{"formula": "ordered Hf0.8Zr0.2Se2", "sg": "C2/m, monoclinic", "case": "isolated sheet, 1-layer slab", "xc": "r2SCAN+D3(BJ)", "mean nearest-neighbor separation [Å]": 2.666, "thickness between the outermost atoms [Å]": 3.126, "cell length a [Å]": 3.765, "unit cell dimension b [Å]": 32.55}
{"formula": "InAlN2", "sg": "Pmc21", "case": "(010) surface, 17.4 Å film", "xc": "DFT (PBE)", "surface energy [J/m2]": 1.45}
{"formula": "TiNi2Al3", "sg": "P-3m1, trigonal", "xc": "DFT (PBE)", "cell length a [Å]": 2.786, "unit cell dimension c [Å]": 12.51}
{"formula": "tetragonal Pt2Si", "xc": "PW91", "DOS within ~0.4 eV of EF [states/eV per atom]": 0.268}